First-principles data

PW6B95-D3(BJ)//ωB97X-D3(BJ) gives the gas-phase reaction Al(CH3CH(CH3)O)(CH3)2 + cyclo[OSiH2OSiH2OSiH2] → Al(OSiH2OSiH2OSiH2CH3)(CH3CH(CH3)O)(CH3) (second reactant: a molecular model of a siloxane ring of three Si; surface modeled: silica) (remark: not checked against measurements) a singlet TS enthalpy relative to isolated reactants (T = 298 K) of 20.2 kJ mol⁻¹.
ωB97M-V//ωB97X-D3(BJ) gives the gas-phase reaction HfI4 + Si(OCH3)(OSiH3)3 → Hf(CH3O)I3 + SiI(OSiH3)3 (second reactant: a molecular model of a methoxy group; surface modeled: silica) (remark: not checked against measurements; the saddle lies below the separated products; another of the model's groups binds in the highest saddle, which may lie too low) a singlet TS enthalpy relative to isolated reactants (T = 298 K) of -7.1 kJ mol⁻¹.
PBE0-D3(BJ) predicts that the gas-phase reaction Y(NMe2)3 + NH3 → Y(NH2)(NMe2)2 + HNMe2 (remark: not checked against measurements; the saddle lies below the separated products; the reactants first form a complex; the barrier from the reactants' complex may be much higher) has a single-step enthalpy barrier at 298 K from separated reactants of -63.9 kJ mol⁻¹ and an entropy change from separated reactants to the transition state of one step (298 K, 1 bar) of -150 J/(mol K).
PBE0-D3(BJ)//ωB97M-V gives the gas-phase reaction BH2(vinyl) → BH3 + C2H2 (remark: not checked against measurements; the saddle lies below the separated products) a ΔH‡ (298 K), one step of 167.1 kJ mol⁻¹.
PW6B95-D3(BJ)//ωB97X-D3(BJ) gives the gas-phase protolysis TaF5 + HI → TaF4I + HF (remark: the same calculation in ωB97M-V missed its lab check on activation energies; the saddle lies below the separated products) a singlet TS enthalpy relative to isolated reactants (T = 298 K) of 35.6 kJ mol⁻¹.
optB88-vdW//PBE0-D3(BJ) predicts that the gas-phase reaction CH2NH → HCN + H2 (remark: the same calculation in ωB97M-V missed its lab check on main-group barriers) has an enthalpy of activation at 298 K for a single step of 374.9 kJ mol⁻¹.
PW6B95-D3(BJ)//ωB97X-D3(BJ) gives the gas-phase insertion TiCpCl3 + SiCl2 → Ti(SiCl3)CpCl2 (remark: the same calculation in ωB97M-V missed its lab check on activation energies) a singlet TS enthalpy relative to isolated reactants (T = 298 K) of -21.9 kJ mol⁻¹.
ωB97M(2)//PBE0-D3(BJ) gives the gas-phase reaction SnH3(NHtBu) → SnH2 + tBuNH2 (remark: not checked against measurements) a ΔH‡ (298 K), one step of 198.1 kJ mol⁻¹.
ωB97M-V//PBE0-D3(BJ) predicts that the gas-phase reaction WO2Cl2 + H2O → WO2Cl(OH) + HCl (remark: not checked against measurements; the barrier from the reactants' complex may be much higher) has a single-step enthalpy barrier at 298 K from separated reactants of 40.4 kJ mol⁻¹, an apparent Gibbs free energy barrier of the single step at 298 K and 1 bar, relative to infinitely separated reactants of 83 kJ mol⁻¹, an apparent Gibbs free energy barrier of the single step at 500 K and 1 bar, relative to infinitely separated reactants of 112 kJ mol⁻¹ and an apparent Gibbs free energy barrier of the single step at 700 K and 1 bar, relative to infinitely separated reactants of 141 kJ mol⁻¹.
r2SCAN-D4//PBE0-D3(BJ) predicts that the gas-phase reaction ZnH(OMe) → Zn + MeOH (remark: not checked against measurements) has a ΔH‡ (298 K), one step of 241.6 kJ mol⁻¹.
ωB97M-V//ωB97X-D3(BJ) predicts that the gas-phase proton-transfer reaction Ti(CH3)Cl3 + HCl → TiCl4 + CH4 (remark: this method missed its lab check on activation energies) has a singlet TS enthalpy relative to isolated reactants (T = 298 K) of 60.5 kJ mol⁻¹.
ωB97M(2)//PBE0-D3(BJ) predicts that the gas-phase reaction In(NiPr2)3 → In(NHiPr)(NiPr2)2 + propene (remark: not checked against measurements) has a ΔH‡ (298 K), one step of 245.9 kJ mol⁻¹.
PBE0-D3(BJ)//ωB97X-D3(BJ) gives the gas-phase reaction SiCl3(CH2CH2CH3) + SiH(NH2)3 → SiHCl2(CH2CH2CH3) + SiCl(NH2)3 (second reactant: a molecular model of a hydride on nitride; surface modeled: silicon nitride) (remark: not checked against measurements) a singlet TS enthalpy relative to isolated reactants (T = 298 K) of 112.9 kJ mol⁻¹.
rev-vdW-DF2//PBE0-D3(BJ) predicts that the gas-phase reaction SiI3CH2CHCH2 → SiI2CHCHCH2 + HI (remark: the same calculation in ωB97M-V missed its lab check on main-group barriers; the saddle lies below the separated products) has an enthalpy of activation at 298 K for a single step of 240.3 kJ mol⁻¹.
ωB97M(2)//PBE0-D3(BJ) predicts that the gas-phase reaction TiCp(OMe)3 + SiH4 → TiCpH(OMe)2 + SiH3(OMe) (remark: not checked against measurements) has a single-step enthalpy barrier at 298 K from separated reactants of 43.9 kJ mol⁻¹.
ωB97M-V//PBE0-D3(BJ) gives the gas-phase reaction Zr(NEt2)(OMe)3 → Zr(NHEt)(OMe)3 + C2H4 (remark: not checked against measurements) a ΔH‡ (298 K), one step of 274.3 kJ mol⁻¹, a Gibbs free energy of activation at 298 K and 1 bar (one step) of 274 kJ mol⁻¹, a Gibbs free energy of activation at 500 K and 1 bar (one step) of 273 kJ mol⁻¹ and a Gibbs free energy of activation at 700 K and 1 bar (one step) of 273 kJ mol⁻¹.
r2SCAN-D4//PBE0-D3(BJ) predicts that the gas-phase reaction P(OiPr)3 → PH(OiPr)2 + Me2CO (remark: not checked against measurements) has a ΔH‡ (298 K), one step of 228.2 kJ mol⁻¹.
PBE0-D3(BJ) gives the gas-phase reaction Hf(NiPr2)(OMe)3 → HfH(OMe)3 + iPrN=CMe2 (remark: not checked against measurements; the saddle lies below the separated products) a ΔH‡ (298 K), one step of 162.9 kJ mol⁻¹ and a one-step entropy change on activation at 298 K and 1 bar of -20 J/(mol K).
ωB97M-V//ωB97X-D3(BJ) predicts that the gas-phase reaction WF6 + cyclo[OSiH2OSiH2OSiH2OSiH2] → W(OSiH2OSiH2OSiH2OSiH2F)F5 (second reactant: a molecular model of a siloxane ring of four Si; surface modeled: silica) (remark: not checked against measurements; part of the path wasn't followed, so the barrier may be higher) has a singlet TS enthalpy relative to isolated reactants (T = 298 K) of 69.9 kJ mol⁻¹.
PW6B95-D3(BJ)//ωB97X-D3(BJ) gives the gas-phase reaction Hf(CH3)2Cp2 + Si(OH)(OSiH3)3 → Hf(OSi(OSiH3)3)(CH3)Cp2 + CH4 (second reactant: a molecular model of a lone silanol; surface modeled: silica) (remark: not checked against measurements) a singlet TS enthalpy relative to isolated reactants (T = 298 K) of -8.8 kJ mol⁻¹.
CCSD(T)//ωB97X-D3(BJ) gives the vapor-phase ligand metathesis of BBr3 with SiH2Cl2 giving BBr2Cl and SiH2BrCl (remark: not checked against measurements; its basis overbinds saddles with such heavy atoms, so the barrier is probably too low) a singlet TS enthalpy relative to isolated reactants (T = 298 K) of 111.3 kJ mol⁻¹.
r2SCAN-D4//ωB97X-D3(BJ) predicts that the gas-phase protolysis Rh(acac)3 + HI → Rh(acac)2I + Hacac (Hacac: acetylacetone (enol), acac: acetylacetonate) (remark: the same calculation in ωB97M-V missed its lab check on activation energies) has a singlet TS enthalpy relative to isolated reactants (T = 298 K) of 70.3 kJ mol⁻¹.
PBE0-D3(BJ)//ωB97X-D3(BJ) gives the gas-phase reaction Si(CH3)3(NHSi(CH3)3) + Si(OH)2(OSiH3)2 → Si(CH3)3(OSi(OH)(OSiH3)2) + Si(CH3)3(NH2) (second reactant: a molecular model of a geminal silanol; surface modeled: silica) (remark: not checked against measurements) a singlet TS enthalpy relative to isolated reactants (T = 298 K) of 49.5 kJ mol⁻¹.
PBE0-D3(BJ)//ωB97X-D3(BJ) gives the gas-phase abstraction Ir(acac)(CO)2 + OH → Ir(CH3C(O)CHC(CH2)O)(CO)2 + H2O (acac: acetylacetonate) (remark: the same calculation in ωB97M-V missed its lab check on activation energies) an enthalpic barrier at 298 K from infinitely separated reactants along the doublet reaction path of -15.2 kJ mol⁻¹.
r2SCAN-D4//ωB97X-D3(BJ) gives the gas-phase reaction HfCp2Cl2 + cyclo[NHSiH2NHSiH2] → Hf(cyclo[NSiH2NHSiH2])Cp2Cl + HCl (second reactant: a molecular model of a silazane ring of two Si; surface modeled: silicon nitride) (remark: not checked against measurements; the saddle lies below the separated products; a structure keeps a stray imaginary mode) a singlet TS enthalpy relative to isolated reactants (T = 298 K) of 24.4 kJ mol⁻¹.
CCSD(T)//PBE0-D3(BJ) predicts that the gas-phase reaction ZnBr2 + HF → ZnFBr + HBr (remark: not checked against measurements; the saddle lies below the separated products; the barrier from the reactants' complex may be much higher) has a single-step enthalpy barrier at 298 K from separated reactants of 48.6 kJ mol⁻¹.
ωB97M-V//PBE0-D3(BJ) predicts that the gas-phase reaction PH2(NHMe) → PH + MeNH2 (remark: not checked against measurements; the products need a change of spin) has a ΔH‡ (298 K), one step of 231.6 kJ mol⁻¹, a Gibbs free energy of activation at 298 K and 1 bar (one step) of 232 kJ mol⁻¹, a Gibbs free energy of activation at 500 K and 1 bar (one step) of 233 kJ mol⁻¹ and a Gibbs free energy of activation at 700 K and 1 bar (one step) of 233 kJ mol⁻¹.
CCSD(T)//ωB97X-D3(BJ) predicts that the gas-phase proton-transfer reaction ZnCl2 + HCOOH → Zn(HCOO)Cl + HCl (remark: the same calculation in ωB97M-V missed its lab check on activation energies; the saddle lies below the separated products; its basis overbinds saddles with such heavy atoms, so the barrier is probably too low) has a singlet TS enthalpy relative to isolated reactants (T = 298 K) of 3.7 kJ mol⁻¹.
PBE0-D3(BJ) gives the gas-phase reaction MoO2(iPr-amd)2 + NH3 → MoO2(NH2)(iPr-amd) + HiPr-amd (iPr-amd: N,N'-diisopropylacetamidinato) (remark: not checked against measurements; the barrier from the reactants' complex may be much higher) a single-step enthalpy barrier at 298 K from separated reactants of 53.7 kJ mol⁻¹ and an entropy change from separated reactants to the transition state of one step (298 K, 1 bar) of -181 J/(mol K).
ωB97M-V//PBE0-D3(BJ) predicts that the gas-phase reaction W(OEt)6 → W(OH)(OEt)5 + C2H4 (remark: not checked against measurements) has a ΔH‡ (298 K), one step of 255.2 kJ mol⁻¹, a Gibbs free energy of activation at 298 K and 1 bar (one step) of 252 kJ mol⁻¹, a Gibbs free energy of activation at 500 K and 1 bar (one step) of 250 kJ mol⁻¹ and a Gibbs free energy of activation at 700 K and 1 bar (one step) of 248 kJ mol⁻¹.
CCSD(T)//PBE0-D3(BJ) gives the gas-phase reaction Al(CH3)ClI → AlCl + CH3I (remark: the same calculation in ωB97M-V missed its lab check on main-group barriers) an enthalpy of activation at 298 K for a single step of 392.4 kJ mol⁻¹.
PBE0-D3(BJ) gives the gas-phase reaction SnCl3(NEt2) → SnCl3(NHEt) + C2H4 (remark: not checked against measurements) a ΔH‡ (298 K), one step of 256.9 kJ mol⁻¹ and a one-step entropy change on activation at 298 K and 1 bar of 3 J/(mol K).